DFT results

When In6As5N (space group P31m) is calculated with GGA-PBEsol, the bulk modulus is 63 GPa.
When BeMg2ZnSeTe3 (space group Amm2) is calculated with HSE, the bulk modulus is 47 GPa.
When Ru7Pt (space group Fmm2, #42) is calculated with GGA-PBEsol, the bulk modulus is 342 GPa.
When Cu2MnGeS2Te2 (space group Fmm2, #42) is calculated with SevenNet-l3i5 (machine-learned potential), the bulk modulus is 63 GPa.
When ZnGaAlSeS2Te (space group P1, #1) is calculated with PET-OMat-S+D3(BJ) (machine-learned potential), the bulk modulus is 44 GPa.
When Ru3IrNi2 (space group P3m1) is calculated with HSE, the bulk modulus is 302 GPa.
We ran MACE-MPA-0 (machine-learned potential) on Au9InSb2 (space group P-3m1, #164) and found that its bulk modulus is 102 GPa.
We ran HISS on MgCdHg2S4 (space group I-42m, #121) and found that its bulk modulus is 64 GPa.
When Nb4Pt (space group I4/m, #87) is calculated with PET-OMat-S (machine-learned potential), the bulk modulus is 186 GPa.
When In2SnSTe2 (space group P3m1, #156) is calculated with GGA-PBEsol, the bulk modulus is 43 GPa.
When CaPtAl (space group P4/nmm, #129) is calculated with PET-MAD-S 1.6 (machine-learned potential), the bulk modulus is 68 GPa.
We ran PET-OMAD-S (machine-learned potential) on Ba6ZrSe8 (space group Fm-3m) and found that its bulk modulus is 38 GPa.
When ordered Rb0.5K1.5S (space group P-4m2, #115) is calculated with GGA-PBEsol, the bulk modulus is 20 GPa.
We ran GGA-PBEsol on TiMoN2 (space group Pmmn, #59) and found that its bulk modulus is 337 GPa.
When KHSe (space group R3m) is calculated with optPBE-vdW, the bulk modulus is 14 GPa.
We ran GGA-PBEsol on Ag2PbGeCl6 (space group R3) and found that its bulk modulus is 23 GPa.
We ran PET-OMAD-S (machine-learned potential) on SrMgSi (space group Pnma, #62) and found that its bulk modulus is 43 GPa.
When ZrTiSe2Te2 (space group P2/m, #10) is calculated with rVV10, the bulk modulus is 33 GPa.
We ran MACE-MPA-0 (machine-learned potential) on Mg4LaCd (space group P4/mmm, #123) and found that its bulk modulus is 36 GPa.
We ran MACE-MPA-0 (machine-learned potential) on Ru7Co (space group Fm-3m) and found that its bulk modulus is 300 GPa.
When MgZr3N (space group Pm-3m, #221) is calculated with PET-OMAD-S (machine-learned potential), the bulk modulus is 124 GPa.
When WCo2Ni (space group P4/mmm, #123) is calculated with GGA-PBEsol, the bulk modulus is 297 GPa.
When NbNi6Al (space group P-6m2) is calculated with GGA-PBEsol, the bulk modulus is 220 GPa.
We ran SevenNet-l3i5 (machine-learned potential) on Eu2NiPdZn2Al4 (space group Amm2) and found that its bulk modulus is 76 GPa.